At the EAM (force field) level, NiPtCo$_2$ (space group No. 123) (-0.8% biaxial strain in the (001) plane) shows a V/N of 11.7 A^3/atom. At the DFT-LDA level, CI$_4$ (space group No. 121) shows a V/N of 32.7 A^3/atom.